When Sc6AlAs2 (P-62m) is calculated with r2SCAN, the imaginary part of the dielectric constant due to interband transitions at 0.5 eV is 32, the imaginary part of the dielectric constant due to interband transitions at 0.75 eV is 24, the imaginary part of the dielectric constant due to interband transitions at 1 eV is 16, the imaginary part of the dielectric constant due to interband transitions at 1.25 eV is 16, the imaginary part of the dielectric constant due to interband transitions at 1.5 eV is 22 and the imaginary part of the dielectric constant due to interband transitions at 2 eV is 18. We ran r2SCAN on Mn3Si (I4/mmm) and found that its computed energy band gap is 0.00 eV. Experimentally, Mn3Si (Fm-3m) has a band gap of 0 eV (metallic, no gap).